{"compound": "orthorhombic Mg8PdAu2(001)", "space_group": "Immm", "system": "6.2 Å film", "method": "DFT (r2SCAN)", "vacuum work function [eV]": 3.84}